First-principles data

1. Al₂Au (Fm3̄m, no. 225), gallium diffusion by exchange with a vacancy, Al-site substitutional–vacancy pair, vacancy also on the Al site: r2SCAN meta-GGA Bader charge of Ga (at the transition state) 0.48 e, magnetic moment of Ga (at the transition state) 0 μB, relaxation volume (at the transition state) 1.5 Å³, shortest Ga-Au distance (at the transition state) 2.60 Å, shortest Ga-Al distance (at the transition state) 2.98 Å